Calculated properties

MACE-MPA-0 (machine-learned potential) predicts that WMnCoGa (I4/mmm) (remark: doubtful: the cell and its end members may not have kept one structure) has an energy of mixing from WCo2Ga and WMn2Ga in the P4/mmm structure of 14.58 meV/atom.